bare bixbyite In2O3(111), surface In atom (bonded to 6 O; 1.0 Å below the adsorbate-free surface's top heavy atom) beside reacted WF6 (split into F5W (on In and O) and F (on In)), coverage 0.56 per nm²
functional: r2SCAN ΔSCF on r2SCAN+rVV10 geometries
remark: its lab check passed, but had no case like this; other products may be lower
In 3d5/2 relative binding energy (substrate line set to zero): 0.08 eV
initial-state In 3d5/2 chemical shift referenced to the substrate signal: -0.06 eV
final-state contribution to the In 3d5/2 core-level shift relative to the substrate peak: 0.14 eV